With LAK, we obtain for the orthorhombic Mg2GeO4(110) surface [Pbam] (8.9 Å film) an electron affinity (EA) of 3.3 eV.

Calculations on the tetragonal AuFrI2Cl(100) surface [I4/mmm] (4.1 Å film) with HSE06 hybrid DFT yield an electron affinity (EA) of 4.7 eV.

With DFT (PBEsol), we obtain for the (010) surface of Tl5F3Br2 [C2/m] (4.3 Å film) an electron affinity (EA) of 1.9 eV.

Calculations on a sheet of Lu2CCl2 [R-3m] (2 layers) with HSE06+D3 yield an electron affinity (EA) of 4.4 eV.

With rVV10, we obtain for a two-dimensional (2D) nanosheet of monoclinic RhSbSe4 [C2/m] (1 layer) an electron affinity (EA) of 5.1 eV.

With DFT-LDA, we obtain for a two-dimensional (2D) nanosheet of monoclinic SnGeO3 [P21/c] (1 layer) an electron affinity (EA) of 3.7 eV.

Calculations on the orthorhombic AlCsH2(100) surface [Cmcm] (5.9 Å film) with vdW-DF3-opt2 yield an electron affinity (EA) of 1.8 eV.

Calculations on the monoclinic HgSbTeI(010) surface [Cm] (8.5 Å film) with HISS yield an electron affinity (EA) of 3.9 eV.

With HISS, we obtain for the (010) surface of In5P2As2Sb [Cm] (8.6 Å film) an electron affinity (EA) of 3.7 eV.

With HLE17, we obtain for a sheet of Sb6S4Se2Te3 [Cm] (2 layers) (remark: doubtful) an electron affinity (EA) of 5.3 eV.

Calculations on the tetragonal Be2CaN2(100) surface [I4/mcm] (5.5 Å film) with r2SCAN meta-GGA yield an electron affinity (EA) of 2.6 eV.

With DFT (PBEsol), we obtain for the monoclinic AlIn4As3Sb2(010) surface [Cm] (6.5 Å film) an electron affinity (EA) of 4.6 eV.

With HSE06 hybrid DFT, we obtain for the (110) surface of Al2Se3 [Imm2] (18.1 Å film) an electron affinity (EA) of 3.8 eV.

Calculations on a two-dimensional (2D) nanosheet of monoclinic CoI3 [C2/m] (2 layers) with HSE12 yield an electron affinity (EA) of 4.1 eV.

Calculations on the tetragonal CrBr2(001) surface [P42/mnm] (9.4 Å film) with r2SCAN meta-GGA yield an electron affinity (EA) of 4.9 eV.

Calculations on the monoclinic Cr2Sr3O8(100) surface [C2] (8.6 Å film) with DFT-LDA yield an electron affinity (EA) of 3.7 eV.

Calculations on the pyrite-type PbO2(110) surface [Pa-3] (7.6 Å film) with HSE06 hybrid DFT yield an electron affinity (EA) of 7.0 eV.

With MS-PBEl, we obtain for the (100) surface of SiGe [C2] (7.9 Å film, hydrogen-capped) an electron affinity (EA) of 3.1 eV.

Calculations on a sheet of TiSn4S9Se [Cm] (1 layer) with EV93 yield an electron affinity (EA) of 5.3 eV.

With rev-vdW-DF2, we obtain for a sheet of Mg2SeI2 [R-3m] (2 layers) an electron affinity (EA) of 3.7 eV.

With r2SCAN meta-GGA, we obtain for the half-Heusler CoNbGe(110) surface (10.0 Å film) an electron affinity (EA) of 4.2 eV.

Calculations on a two-dimensional (2D) nanosheet of monoclinic Pt4HfS2Se8 [Cm] (1 layer) with HSE06+D3(BJ) yield an electron affinity (EA) of 4.4 eV.

With SCAN+rVV10, we obtain for the monoclinic CuNbTe2(010) surface [P21/m] (7.5 Å film) an electron affinity (EA) of 4.3 eV.

With r2SCAN meta-GGA, we obtain for the monoclinic Zn3HgSSe3(010) surface [Cm] (8.0 Å film) an electron affinity (EA) of 4.1 eV.